Calculations on the reaction Cl* + AsH3 → AsH2* + HCl on Si(100)-(2×1), with one Cl on each dimer atom (1.18 nm² cell) with ωB97M-V//r2SCAN+rVV10 with a CCSD(T) cluster correction (remark: r2SCAN+rVV10 missed its lab check on barriers) yield a TS energy relative to separated reactants of 1.06 eV.